We ran DFT (PBEsol) on orthorhombic Ca$_{2}$PtCuAl$_{4}$ (Amm2, orthorhombic) and found that its elastic-constant Debye temperature T$_{D}$ is 369.9 K.
We ran DFT (r2SCAN) on tetragonal ZrPt$_{3}$ (I4/mmm, tetragonal) (at the lattice parameters of ZrAl$_{3}$) and found that its elastic-constant Debye temperature T$_{D}$ is 270.8 K.
We ran DFT (r2SCAN) on tetragonal Ca$_{5}$Bi$_{2}$OSe (P4/mmm, tetragonal) and found that its elastic-constant Debye temperature T$_{D}$ is 287.6 K.
When Ta2CrCu (P4/mmm) is calculated with HISS, the elastic-constant Debye temperature T$_{D}$ is 279.7 K.
When hexagonal NbTe (P6$_{3}$/mmc, hexagonal) is calculated with AM05, the elastic-constant Debye temperature T$_{D}$ is 329.4 K.
When rhombohedral CdInAsS (R3m, rhombohedral) is calculated with DFT (r2SCAN), the elastic-constant Debye temperature T$_{D}$ is 238.4 K.
We ran DFT (PBEsol) on tetragonal CaLaSe$_{2}$ (P4/mmm, tetragonal) and found that its elastic-constant Debye temperature T$_{D}$ is 291.4 K.
We ran EAM (force field) on hexagonal PtCoAl (P$\bar{6}$2m, hexagonal) and found that its elastic-constant Debye temperature T$_{D}$ is 160.1 K.
When SrSiF (R-3m) is calculated with DFT-LDA, the elastic-constant Debye temperature T$_{D}$ is 415.4 K.
When tetragonal RbBe$_{4}$As$_{3}$ (P4/mmm, tetragonal) is calculated with DFT (PBEsol), the elastic-constant Debye temperature T$_{D}$ is 363.1 K.
When orthorhombic Sc$_{2}$Pt$_{2}$Al (Immm, orthorhombic) is calculated with DFT (PBEsol), the elastic-constant Debye temperature T$_{D}$ is 289.2 K.
We ran DFT (PBEsol) on orthorhombic WMoAuAl$_{5}$ (Pmm2, orthorhombic) and found that its elastic-constant Debye temperature T$_{D}$ is 452.9 K.